Co2WSi2 in I4/mmm, (100) surface, 7.0 Å film; HSE06 hybrid DFT; work function φ: 5.1 eV
Sc4Ir2Si, (0001) film, about 15 Å thick (on the ordered crystal's own axes); r2SCAN meta-GGA; work function φ: 2.6 eV
HfZrS₂Te₂, Te-site Bi (next to 2 Hf and 1 Zr) in a sheet, Bi doping level: 12.5%; HSE06 hybrid DFT (remark: doubtful); work function φ: 5.1 eV
LaRuPdSi₂(100) in I4̄m2, #119, 8.2 Å thick; r2SCAN+SOC; work function φ: 4.0 eV
MgYCu2 in Fm-3m, (110) surface, 4.6 Å film; r2SCAN meta-GGA; work function φ: 3.1 eV
TiAl8 in I4/mmm, (110) surface, 12.2 Å film; MVS; work function φ: 4.3 eV
HfNbCSn, (101̄0) thin film, thickness ≈ 8 Å, Al substituted for the outermost Sn; r2SCAN meta-GGA; work function φ: 3.9 eV
LaZrCu(001) in Cmcm, #63, 12.3 Å thick; r2SCAN+D3(BJ); work function φ: 3.5 eV
Nb₂W(001) in I4/mmm, #139, 4.9 Å thick; DFT-LDA; work function φ: 3.3 eV
Sr2PdCuAs4 in Amm2, (010) surface, 11.0 Å film; vdW-DF-cx; work function φ: 3.3 eV
Ta₈Pt(100) in I4/mmm, #139, 14.4 Å thick; optB88-vdW; work function φ: 4.2 eV
TiMoSn in I4/mmm, (110) surface, 8.9 Å film; DFT-LDA; work function φ: 4.8 eV
Zn₂ZrGe₂(110) in Cmcm, #63, 11.2 Å thick; SG4; work function φ: 4.4 eV
PdCu₂(001) in I4/mmm, #139, 13.4 Å thick; DFT-LDA; work function φ: 4.8 eV
Ba3SnCl2 in Immm, (010) surface, 9.9 Å film; r2SCAN meta-GGA; work function φ: 2.2 eV
MgRuGa in Amm2, (100) surface, 10.5 Å film; mBEEF; work function φ: 4.4 eV
Y₂Hf₂N₃(001) in C2/m, #12, 10.9 Å thick; EV93; work function φ: 3.3 eV
Nb₈Ru, (101) thin film, thickness ≈ 9 Å, indexed as {310} in the underlying cubic cell, Zr substituted for the outermost Nb; r2SCAN meta-GGA; work function φ: 3.3 eV
TiS2, sheet; DFT-LDA (remark: doubtful); work function φ: 5.9 eV
Ce₂S₃, (001) thin film, thickness ≈ 8 Å, Se substituted for the outermost S; DFT (PBEsol); work function φ: 3.8 eV
ZrTaW₂C₄(001) in P2₁/m, #11, 9.0 Å thick; r2SCAN meta-GGA; work function φ: 3.3 eV
YPtPdIn, (110) thin film, thickness ≈ 12 Å; HSE06 hybrid DFT; work function φ: 3.6 eV
La₂NiS(001) in Cmcm, #63, 4.1 Å thick; HSE06 hybrid DFT; work function φ: 2.5 eV
Ni₂SeTe₂(001) in P1̄, #2, 9.9 Å thick; HSEsol; work function φ: 4.9 eV